At the GGA-PBEsol level, MgVRu2 [P4/mmm] shows a density of states N(E) averaged over approximately EF ± 0.4 eV of 0.725 states/eV per atom. At the HSE level, silicon-site germanium in ZrCo₃Si₂ [P6/mmm, hexagonal] (site fraction 1/12) shows a density of states N(E) averaged over approximately EF ± 0.4 eV of 0.322 states/eV per atom. At the r2SCAN+SOC level, the (100) surface of Rh3Pt7 [C2/m] (6.9 Å film) shows a calculated E_gap of 0.00 eV. At the r2SCAN+SOC level, a (100)-oriented surface of LaRhSiN [P4/nmm, tetragonal] (7.9 Å thick layer) shows a density of states N(E) averaged over approximately EF ± 0.2 eV of 0.326 states/eV per atom. According to HSE, a neutral cesium vacancy defect in Cs₂AuBi [Cmcm, orthorhombic] (32-atom cell, chemical potentials of the pure elements) (remark: doubtful: it includes the strain energy of another functional's geometry) has a ΔEf of 1.39 eV. At the r²SCAN level, CdHg₄S₄Te [I4̄m2, tetragonal] shows an average volume per atom of 27.6 Å3/atom. According to HSE, a (001)-oriented surface of InNbO₄ [C2/m, monoclinic] (13.3 Å thick layer) has a calculated min. direct gap of 4.857 eV. According to GGA-PBEsol, a neutral ruthenium-on-hafnium antisite defect (13-fold site) in Hf₆RuAl₂ [P6̄2m, hexagonal] (27-atom cell, chemical potentials of the pure elements) has a ΔEf of 0.49 eV.